| Compound | Space group | Functional | Result |
|---|---|---|---|
| (C$_8$H$_{14}$N$_2$)Cl$_2$ | No. 2 | r2SCAN+rVV10 | minimum hydrogen–nitrogen bond distance d$_{min}$ 1.03 Å; minimum carbon–hydrogen bond distance d$_{min}$ 1.09 Å; smallest carbon–carbon separation d$_{min}$ 1.39 Å; minimum hydrogen–chlorine bond distance d$_{min}$ 2.14 Å |
| Br6 In3 U1 | No. 14 | r2SCAN+U | local magnetic moment on U 2.78 μ_B |
| NbIr | P21/m | r²SCAN | bare plasma frequency ω$_{pl}$ 5.59 eV; rms Fermi velocity ⟨v_F²⟩^(1/2) 5.65 ×10⁵ m/s; interconnect figure of merit ρλ 9.37 ×10⁻¹⁶ Ω m²; minimum plasma frequency 4.02 eV; maximum plasma frequency 6.62 eV; ρλ product along the best axis 6.23 ×10⁻¹⁶ Ω m² |
| Pu1 S4 Tl2 Y1 | No. 10 | r2SCAN+rVV10 | barycentre of the filled part of the Pu 5f band referenced to the valence band edge E$_v$ -0.59 eV; number of electrons in occupied 3p states per S atom 4.6; barycentre of the filled part of the S 3p band referenced to the valence band edge E$_v$ -2.88 eV |
| LaY2Al2 | P4/mbm | r²SCAN | average Bader charge of La 0.55 e; average Bader charge of Y 1.29 e; average Bader charge of Al -1.57 e |
| Ta3NbMn2 | P4/mmm | r²SCAN | absorptive part of the interband relative permittivity at 3 eV 23; absorptive part of the interband relative permittivity at 5 eV 14 |
| Ni9 Sn2 Ta1 | No. 123 | r²SCAN | unscreened free-electron (Drude) plasma energy 2.06 eV; lowest bare plasma energy over all polarisations 1.30 eV; lowest plasmon energy ħω_pl 16.53 eV; plasmonic figure of merit −ε′/ε″ at 633 nm 0.24; solar absorptance α$_s$ (opaque) 37 %; luminous transmittance T$_{lum}$ for a 10 nm thin film 21 % |
| Ga2 La1 Ni3 | No. 191 | r²SCAN | mean Bader atomic volume of lanthanum 20.6 Å3; mean Bader atomic volume of nickel 14.2 Å3; mean Bader atomic volume of gallium 15.0 Å3 |